Simulation summary

| Crystal | Space group | Theory | Result |
|---|---|---|---|
| Fr2O8V3 | P4bm | r2SCAN+U | mean Bader charge (Fr) 0.92 e; mean Bader charge (V) 2.23 e; mean Bader charge (O) -1.06 e |
| Al20ThV2 | Fd-3m | DFT (r2SCAN) | mean Bader charge (Th) 1.18 e; mean Bader charge (V) -0.33 e; mean Bader charge (Al) -0.03 e |
| GePS | Pnna | r2SCAN+rVV10 | mean Bader charge (Ge) 1.02 e; mean Bader charge (P) -0.28 e; mean Bader charge (S) -0.74 e |
| nickel chromate | Cmcm | r2SCAN+U | mean Bader charge (Ni) 1.44 e; mean Bader charge (Cr) 2.21 e; mean Bader charge (O) -0.91 e |
| FrKPo2 | P-6m2 | r2SCAN+rVV10 | mean Bader charge (Fr) 0.73 e; mean Bader charge (K) 0.80 e; mean Bader charge (Po) -0.76 e |
| C3CaS6Ta6 | C2/m | DFT (r2SCAN) | mean Bader charge (Ca) 1.55 e; mean Bader charge (Ta) 1.89 e; mean Bader charge (C) -2.05 e; mean Bader charge (S) -1.12 e |
| In5LaRh2 | Immm | DFT (r2SCAN) | mean Bader charge (La) 1.57 e; mean Bader charge (Rh) -1.13 e; mean Bader charge (In) 0.14 e |
| InPdYb | P-62m | DFT (r2SCAN) | mean Bader charge (Yb) 1.38 e; mean Bader charge (Pd) -1.27 e; mean Bader charge (In) -0.11 e |
| AgFeBr4 | P-42c | r2SCAN+U+rVV10 | mean Bader charge (Ag) 0.51 e; mean Bader charge (Fe) 1.41 e; mean Bader charge (Br) -0.48 e |
| Hf3MgZn4 | Pmmm | DFT (r2SCAN) | mean Bader charge (Mg) 1.55 e; mean Bader charge (Hf) 1.05 e; mean Bader charge (Zn) -1.17 e |
| K2O6PSb | Pnma | DFT (r2SCAN) | mean Bader charge (K) 0.89 e; mean Bader charge (Sb) 3.05 e; mean Bader charge (P) 3.84 e; mean Bader charge (O) -1.45 e |
| Ga2Pd13 | P-1 | DFT (r2SCAN) | mean Bader charge (Pd) -0.11 e; mean Bader charge (Ga) 0.74 e |